First-principles data

a-HfO2 slab with 6.7 surface OH per nm², reaction [C8H17S]* + Hf(NMe2)4 → NMe2* + [C8H17S]Hf(NMe2)3 (Hf(NMe2)4 = tetrakis(dimethylamido)hafnium) at a full inhibitor layer of 1-octanethiol (bound by OctSH + OH* → C8H17S* + H2O; 4.2 per nm²), 1.19 nm² periodic slab, gas held at 10 Pa
functional: transition-state theory on HSE06-D3(BJ)//r²SCAN+rVV10
remark: not checked against measurements; a higher saddle may lie on the way; from a constrained structure, not a true saddle; one patch of a glass that a learned potential made; the separated products may be too high; with estimated vibrations
log10 of the net rate per site in s⁻¹, ignoring competing reactions (150 °C): -34.9
log10 of the net rate per site in s⁻¹, ignoring competing reactions (250 °C): -29.6
log10 of the net rate per site in s⁻¹, ignoring competing reactions (350 °C): -26.0

clean TiN(100), reaction [C6H5N]H* + AlHMe2 → [C6H5N]AlHMe* + CH4 (AlHMe2 = hydridodimethylaluminium) at a full inhibitor layer of aniline (bound by aniline → C6H6N* + ½ H2; 4.5 per nm²), 1.78 nm² of surface per supercell
functional: optB88-vdW//r²SCAN+rVV10
remark: not checked against measurements
reaction energy (from the separated reactants to the adsorbed products): -1.03 eV
reaction energy (from the separated reactants to the separated products): -1.11 eV